Task: estimate the r2SCAN result for monoclinic ErNi2B2 (space group No. 15).
Answer: formation energy -0.6 eV per atom

Q: What does r2SCAN give for Pd4Pt3Ag2 (space group C2/m)?
A: The formation energy is 0.0 eV per atom.